SiCl3OC(CH3)(CHC(CH3)(O)) adsorbed on Ni/Si-terminated NiSi(010) (axes b < a < c); rev-vdW-DF2 (remark: a lower, chelated state may have been missed); minimum adsorbate–surface C–Ni distance 2.17 Å; minimum adsorbate–surface C–Si distance 2.00 Å; minimum adsorbate–surface O–Si distance 1.71 Å; length of the longest C-C bond within the adsorbed species 1.52 Å; d_max(C-O) within the adsorbate 1.58 Å; d(O–Si) in the adsorbate 1.68 Å